Calculated properties

r2SCAN run on Zr3SiO8 (No. 121) finished: static relative permittivity = 21.1